{"formula": "Cs3TaO8", "sg": "I-42m", "case": "on the lattice of Rb3TaO8", "xc": "r2SCAN", "mean nearest-neighbor separation [Å]": 1.875, "average distance from the Cs site to its first coordination shell [Å]": 3.056}
{"formula": "Sr3PbF8", "sg": "Pm-3m", "case": "at the lattice parameters of Ca3PbF8", "xc": "PBE", "mean nearest-neighbor separation [Å]": 2.437, "⟨d⟩ from the Sr site to its 8 NNs [Å]": 2.433}
{"formula": "LuInGa2O6", "sg": "P-3m1", "case": "on the lattice of ScInGa2O6", "xc": "PBEsol", "mean nearest-neighbor separation [Å]": 1.973, "⟨d⟩ from the Lu site to its 6 NNs [Å]": 2.171}
{"formula": "lithium manganese dioxide", "sg": "Fddd", "case": "-2.25% biaxial strain parallel to (001), zero out-of-plane strain", "xc": "PBEsol", "mean nearest-neighbor separation [Å]": 1.905, "minimum distance from O to its nearest neighbors [Å]": 1.880, "maximum first-shell bond length around oxygen [Å]": 2.311}